DFT results

Calculations on hexagonal SrIr<sub>3</sub>B<sub>2</sub> in P6/mmm with r²SCAN yield a color coordinate L* of 73, a redness (a*) of -3, a CIELAB b* of 1 and a colour coordinate C* (CIELAB) of 3. With r²SCAN, we obtain for NaAlCr2O8 in C2/m an atomic volume of 12.8 Å³ per atom. With r²SCAN, we obtain for monoclinic Ba<sub>3</sub>Mg<sub>2</sub>In<sub>4</sub> in C2/m a ⟨V<sub>Bader</sub>⟩(Ba) of 31.7 Å^3, a ⟨V<sub>Bader</sub>⟩(Mg) of 13.5 Å^3 and a ⟨V<sub>Bader</sub>⟩(In) of 47.7 Å^3. With r2SCAN shifted to the HSE06 gap, we obtain for Mg2AlO2(BO3) in Pbam a n<sub>a</sub>(589 nm) of 1.69, a RI at 589 nm (along b) of 1.69 and a n (E ∥ c, λ = 589 nm) of 1.66.